crystal; symmetry; method; remark; mixing energy relative to BaTeSe2 and BaTeS2 in the P4mm structure [meV per atom]
Ba2Te2Se3S; Fmm2; PBEsol; doubtful: the cell and its end members may not have kept one structure; 6.922
BaTeSeS; Pmm2; PET-OMAD-S (machine-learned potential); doubtful: the cell and its end members may not have kept one structure; 10.39